Q: What does r2SCAN give for an O atom (bonded to 1 In, 1 Ga and 1 Zn; to 1 In, 1 Ga and 2 Zn without the defect; 2.46 Å from the defect) at an O vacancy holding two H (charge 0; as two H on metals; the missing O was bonded to 2 In and 1 Zn; nearest metals Zn at 2.0 Å, In at 2.1 Å, Zn at 2.9 Å, In at 3.1 Å and Zn at 3.4 Å) in amorphous In-Ga-Zn-O (In:Ga:Zn = 2:1:2) (remark: not checked against measurements; a learned potential made the glass; includes a lasting rearrangement of the glass; with the core hole its sign may differ)?
A: The initial-state O 1s core-level binding energy shift relative to the O average in the defect-free film is -0.14 eV and the initial-state ΔBE(O 1s) vs. the same atom without the defect is -0.53 eV.

Task: estimate the r2SCAN result for an O atom (bonded to 4 In; 3.16 Å from the defect) at interstitial H (charge +1; as a hydroxyl; nearest metals Zn at 2.4 Å, Zn at 2.6 Å, In at 2.7 Å, In at 2.9 Å and In at 2.9 Å) in amorphous indium zinc oxide with an atomic In:Zn ratio of 2:1 (remark: not checked against measurements; a learned potential made the glass; without the cell's charged background, about 0.2 eV higher per unit of positive charge; with the core hole its sign may differ).
Answer: initial-state O 1s core-level binding energy shift relative to the O average in the defect-free film 0.48 eV and initial-state ΔBE(O 1s) vs. the same atom without the defect -0.09 eV